r2SCAN+rVV10 predicts that AlScO$_3$ (R3c, No. 161) has a density of 4.11 g/cc, a formation energy ΔE$_{cp}$ relative to the most competing phases of 50 meV/atom and an E$_{coh}$ per atom of 6.89 eV atom⁻¹. In the lab, AlScO3 (perovskite, Pnma) shows a density of 4.28 g/cm³. r²SCAN predicts that WNbKO$_6$ (Ima2, No. 46) has a density of 4.81 g/cc, a formation energy ΔE$_{cp}$ relative to the most competing phases of -6 meV/atom and an E$_{coh}$ per atom of 6.19 eV atom⁻¹. r²SCAN predicts that InCoRh$_2$ (Fm$\bar{3}$m, No. 225) has a density of 10.75 g/cc, an E$_{coh}$ per atom of 4.67 eV atom⁻¹ and a DOS at the Fermi level of 1.351 per eV per atom. r²SCAN predicts that CdAgKAs$_4$ (I$\bar{4}$m2, No. 119) has a density of 4.78 g/cc, a formation energy ΔE$_{cp}$ relative to the most competing phases of 165 meV/atom, an E$_{coh}$ per atom of 2.44 eV atom⁻¹ and a DOS at the Fermi level of 0.29 per eV per atom. r²SCAN predicts that infinite-layer FeSrO$_2$ (P4/mmm, No. 123) has a density of 5.31 g/cc and an E$_{coh}$ per atom of 5.28 eV atom⁻¹. r²SCAN predicts that Tl$_2$SrSe$_2$O$_8$ (R$\bar{3}$m, No. 166) has a density of 6.11 g/cc, a formation energy ΔE$_{cp}$ relative to the most competing phases of -2 meV/atom and an E$_{coh}$ per atom of 3.94 eV atom⁻¹. LDA gives CaK$_2$SiO$_4$ (I$\bar{4}$, No. 82) a density of 2.81 g/cc. r²SCAN gives BaSrNi4P4 (P4/mmm) a density of 5.52 g/cc, a formation energy ΔE$_{cp}$ relative to the most competing phases of 2 meV/atom, an E$_{coh}$ per atom of 4.48 eV atom⁻¹ and a DOS at the Fermi level of 0.63 per eV per atom.